The (100) surface of wurtzite-derived BeSiN2 (slab thickness = 5.0 Å) was studied in WC, where its electron affinity equals 2.5 eV.